Simulation summary

| crystal | system | method | remark | result |
|---|---|---|---|---|
| N on O's site near the interface of amorphous Al2O3 on amorphous InGaZn4O7 | 0.3 Å into the amorphous Al2O3 from interface 1, at a site bonded to 1 Al + 1 Ga + 2 Zn | HISS | one site in one model; shallow levels aren't counted; includes a wider rearrangement of the stack; a more oxidized form may be more stable; a charge that is stable in HSE06 wasn't tried in r2SCAN | stable charge with the Fermi level at the VBM of amorphous InGaZn4O7 5 e; stable charge with the Fermi level at the CBM of amorphous InGaZn4O7 -1 e |
| V_O + N near the interface of a-HfO2 on a-InGaZn4O7 | 0.9 Å into the a-InGaZn4O7 from interface 2 | r²SCAN | one site in one model; shallow levels aren't counted; the defect moves or rebonds away from this site; includes a wider rearrangement of the stack; a more oxidized form may be more stable | stable charge with the Fermi level at the VBM of amorphous InGaZn4O7 5 e |